Computed values

r2SCAN predicts that Al2WO6 (#162) has a formation energy of -2.83 eV per atom. PET-OMat-S (machine-learned potential) predicts that Sr2Al3Ge (Pmm2) has a formation energy of -0.36 eV per atom. PBEsol gives KNaIn2Br4 (#10) a formation energy of -1.20 eV per atom. LAK predicts that CaMgBiCl (#166) (remark: doubtful: it includes the strain energy of another functional's geometry) has a formation energy of -1.30 eV per atom. r2SCAN predicts that CsLiGeF6 (#149) has a formation energy of -2.97 eV per atom. rVV10 predicts that Bi2SSe2 (R-3m) has a formation energy of -0.43 eV per atom. HSE06 gives In2STe2 (#109) a formation energy of -0.46 eV per atom. MACE-MPA-0 (machine-learned potential) gives RbTlSb2S4 (#5) (remark: doubtful: it relaxed to a cell whose proportions differ from the given one's by over 8%) a formation energy of -0.54 eV per atom. HSE06 predicts that Zn2SnSiSb3P (#1) has a formation energy of -0.11 eV per atom. HSE06 predicts that Ga4AlN2As3 (#160) has a formation energy of -0.20 eV per atom. HSE06 predicts that chalcopyrite ZnSiAs2 (I-42d) has a formation energy of -0.29 eV per atom. In the lab, it shows a formation enthalpy of -92.9 kJ/mol. LDA gives NbNiAs (P-62m) (remark: doubtful: it includes the strain energy of another functional's geometry) a formation energy of -0.55 eV per atom. r2SCAN predicts that Na3Hg2In3Te8 (#81) has a formation energy of -0.59 eV per atom. vdW-DF3-opt2 gives Ir5Pt3 (#123) a formation energy of 0.07 eV per atom. revTPSS predicts that ZrRhCuSi2 (I-4m2) has a formation energy of -0.82 eV per atom. HSE06+D3(BJ) predicts that Ga2Sb2SeSTe4 (#10) has a formation energy of -0.23 eV per atom.